r²SCAN+U+rVV10 shifted to the HSE06 gap predicts that MnSn2F6 (C2/c) has a direct absorption onset at α = 1 μm⁻¹ of 5.00 eV, a computed onset energy in excess of the band gap Eg of 0.40 eV, a direct absorption onset at α = 10 μm⁻¹ of 5.44 eV, a direct optical absorption coefficient α at λ = 589 nm of 0.00 per μm and an ideal solar cell efficiency for a 0.5 μm thick absorber with direct absorption only of 0.0 %.

r²SCAN+rVV10 predicts that monoclinic RhPd5Se12 (C2/m) has a number of 4d electrons per palladium atom in filled states of 8.7, an occupied Pd 4d band center relative to the Fermi level of -4.04 eV, a number of 4d electrons per rhodium atom in filled states of 7.9, an occupied Rh 4d band center relative to the Fermi level of -2.60 eV, a number of 4p electrons per selenium atom in filled states of 4.3 and an occupied Se 4p band center relative to the Fermi level of -3.32 eV.

r²SCAN+U predicts that triclinic Cu2V3P6TeO24 (P1) has a bulk-to-shear modulus ratio of 1.82, a longitudinal sound velocity vL of 6.62 km/s, a transverse speed of sound of 3.73 km/s, a mean sound velocity vm of 4.14 km/s, a θD of 538 K and a lower limit of lattice thermal conductivity of 1.5 W m⁻¹ K⁻¹.

r²SCAN gives rhombohedral Al2Mg7Ca3 (R-3m) a computed band-gap energy of 0.0 eV.

r²SCAN+U gives Ca3LaTi4O12 (Pm) a bulk modulus B0 of 188 GPa.

r²SCAN gives orthorhombic SnNi2Zr2 (Cmmm) a formation energy per atom of -0.6 eV/atom.

r²SCAN gives tetragonal Sn3Pd4YSr2 (P-4m2) an absorptive part of the interband relative permittivity at 0.5 eV of 59, an absorptive part of the interband relative permittivity at 0.75 eV of 45, an absorptive part of the interband relative permittivity at 1 eV of 31, an absorptive part of the interband relative permittivity at 1.25 eV of 23, an absorptive part of the interband relative permittivity at 1.5 eV of 21 and an absorptive part of the interband relative permittivity at 2 eV of 9.5.

r²SCAN+rVV10 gives hexagonal SrBaAs2 (P-62m) a bulk-to-shear modulus ratio of 2.02, a longitudinal sound velocity vL of 3.79 km/s, a transverse speed of sound of 2.07 km/s, a mean sound velocity vm of 2.31 km/s, a θD of 214 K and a lower limit of lattice thermal conductivity of 0.43 W m⁻¹ K⁻¹.

r²SCAN+U gives monoclinic V6O13 (Cm) a mean Bader atomic volume of vanadium of 6.9 Å^3 and a mean Bader atomic volume of oxygen of 13.3 Å^3.

r²SCAN shifted to the HSE06 gap predicts that monoclinic YAsO3 (P2_1/m) has a direct absorption onset at α = 1 μm⁻¹ of 3.92 eV, a computed onset energy in excess of the band gap Eg of 0.19 eV, a direct absorption onset at α = 10 μm⁻¹ of 4.52 eV, a direct optical absorption coefficient α at λ = 589 nm of 0.00 per μm and an ideal solar cell efficiency for a 0.5 μm thick absorber with direct absorption only of 0.1 %.

r²SCAN predicts that tetragonal ZnIr4Sc3 (P4/mmm) has a CIELAB lightness L* of 76, a CIELAB red-green coordinate a* of 4, a colour coordinate b* of 12 and a metric chroma C*ab of 12.

r²SCAN predicts that LaSc2Fe (P4/mmm) has a CIELAB lightness L* of 81, a CIELAB red-green coordinate a* of -2, a colour coordinate b* of 3 and a metric chroma C*ab of 3.